{"compound": "otherwise hydrogen-terminated Si(110) surface", "system": "reaction C2H2(g) → C2H2* (addition to dangling bonds; one C atom bonds to each site) at two top atoms that face each other across a trough (bare Si and bare Si), 1.25 nm² surface cell", "method": "r²SCAN+rVV10", "TS bond distance C-Si, shorter of the two bonds formed in the reaction [Å]": 2.71, "distance between C and Si at the transition state, the longer of two bonds the reaction forms [Å]": 5.04, "lower bound on the imaginary frequency of the transition state [cm-1]": 184}